First-principles data

Q: What does PBEsol give for a neutral Mg vacancy in MgIn2HfO6 (R3) (40-atom cell)?
A: The total spin moment per cell is 2 μ_B and the largest on-site spin moment is 0.300 μ_B.

Q: What does PBEsol give for nitrogen at the oxygen position (NO) (site 5 of 5) in MgO₅TiZr (Cmc2₁) (3.33% N)?
A: The total spin moment per cell is 1 μ_B and the largest on-site spin moment is 0.591 μ_B.

Q: What does PBEsol give for phosphorus at the sulfur position (PS) (site 2 of 2) in Ca₅S₆Sr (C2/m) (1 in 24)?
A: The total spin moment per cell is 1 μ_B.

Q: What does PBEsol give for N substituting for O (site 4 of 4) in MgO8Cl2 (P21/c) (1 in 32)?
A: The total spin moment per cell is 1 μ_B and the largest on-site spin moment is 0.453 μ_B.

Q: What does r2SCAN+D4 give for strontium at the rubidium position (SrRb) in CuORb (I4/mmm) (1 in 12) (remark: doubtful)?
A: The total spin moment per cell is 0.333 μ_B and the largest on-site spin moment is 0.007 μ_B.

Q: What does PBEsol give for sulfur at the oxygen position (SO) (site 3 of 4) in CuK₆O₈Si₂ (P-1) (4.17% S)?
A: The total spin moment per cell is 3 μ_B and the largest on-site spin moment is 0.540 μ_B.

Q: What does r2SCAN+D3(BJ)-ATM give for Cl substituting for O in Ba2IrZnO6 (Fm-3m) (1 in 18) (remark: not the ground state)?
A: The total spin moment per cell is 8 μ_B and the largest on-site spin moment is 1.297 μ_B.

Q: What does r²SCAN give for bromine at the oxygen position (BrO) (site 1 of 3) in SiO₂ (silica) (C2/c) (2.78% Br)?
A: The total spin moment per cell is 1 μ_B and the largest on-site spin moment is 0.139 μ_B.

Task: estimate the PBEsol+SOC result for Ni substituting for Ag in LaAgCdP2 (P3m1) (1 in 9) (remark: doubtful: the k-mesh, or the interpolation on it, may be too coarse).
Answer: total spin moment per cell 0.494 μ_B, largest on-site spin moment 0.248 μ_B and max. abs. orbital moment on a single atom 0.095 μ_B

Task: estimate the r2SCAN+D3(BJ)-ATM result for arsenic at the sulfur position (AsS) in AgAl₂LiS₄ (I-4) (1 in 16).
Answer: total spin moment per cell 1 μ_B and largest on-site spin moment 0.342 μ_B

Task: estimate the LDA result for a neutral missing cesium atom (VCs) in As₂Cs₂HgK₂ (R-3m) (28-atom cell) (remark: doubtful).
Answer: total spin moment per cell 0.004 μ_B and largest on-site spin moment 0.000 μ_B

Task: estimate the PBEsol result for a neutral missing nitrogen atom (VN) (site 4 of 6) in Al₅GaN₆ (P3m1) (48-atom cell) (remark: doubtful).
Answer: total spin moment per cell 0.188 μ_B and largest on-site spin moment 0.006 μ_B

Q: What does r²SCAN give for a neutral interstitial hydrogen atom (Hᵢ) in YSeF (yttrium fluoroselenide) (Pnma) (24-atom cell)?
A: The total spin moment per cell is 1 μ_B and the largest on-site spin moment is 0.201 μ_B.

Q: What does r²SCAN give for manganese at the cadmium position (MnCd) (site 2 of 4) in Cd₄Mg₂S₅Se (Cm) (1 in 12)?
A: The total spin moment per cell is 5 μ_B and the largest on-site spin moment is 4.394 μ_B.

Q: What does r²SCAN give for a neutral missing gallium atom (VGa) (site 1 of 4) in AlAs₂Ga₂P (P3m1) (48-atom cell) (remark: doubtful)?
A: The total spin moment per cell is 0.992 μ_B.

Q: What does PBEsol give for a neutral missing germanium atom (VGe) in AsGeW (C2/m) (36-atom cell) (remark: doubtful)?
A: The total spin moment per cell is 0.448 μ_B and the largest on-site spin moment is 0.124 μ_B.

Q: What does LDA give for phosphorus at the nitrogen position (PN) in As₃H₄MnNS₆ (R3) (1 in 4)?
A: The total spin moment per cell is 20 μ_B and the largest on-site spin moment is 4.623 μ_B.

Task: estimate the vdW-DF2 result for Ge substituting for P in Sr3Ca3As4P2 (P-62m) (1 in 6) (remark: doubtful).
Answer: total spin moment per cell 0.499 μ_B and largest on-site spin moment 0.092 μ_B

Task: estimate the r2SCAN+rVV10 result for a neutral missing tungsten atom (VW) in Mn₂SiW (P4/mmm) (32-atom cell) (remark: doubtful: the moment doesn't fit the electron count, so bands are partly filled on this k-mesh).
Answer: total spin moment per cell 6.963 μ_B and largest on-site spin moment 1.331 μ_B

Q: What does PBEsol give for indium at the zinc position (InZn) in Mg₅O₆Zn (P-3m1) (1 in 4) (remark: doubtful)?
A: The total spin moment per cell is 0.120 μ_B and the largest on-site spin moment is 0.016 μ_B.

Task: estimate the SOGGA11 result for lutetium at the molybdenum position (LuMo) in scheelite-type calcium molybdate (I4₁/a) (12.5% Lu).
Answer: total spin moment per cell 3 μ_B and largest on-site spin moment 0.495 μ_B

Q: What does r²SCAN give for a neutral missing gallium atom (VGa) in Al₃AsGaSb₃ (R3m) (32-atom cell) (remark: doubtful: the moment doesn't fit the electron count, so bands are partly filled on this k-mesh)?
A: The total spin moment per cell is 1.889 μ_B and the largest on-site spin moment is 0.183 μ_B.

Q: What does PBEsol give for a silver substitutional (AgSi) (site 1 of 3) in open-framework silicon (Si24) (2.78% Ag) (remark: doubtful)?
A: The total spin moment per cell is 0.332 μ_B and the largest on-site spin moment is 0.030 μ_B.

Task: estimate the LDA result for Y substituting for V (site 1 of 3) in Ba2V3O9 (P21) (1 in 6).
Answer: total spin moment per cell 0.001 μ_B and largest on-site spin moment 0.000 μ_B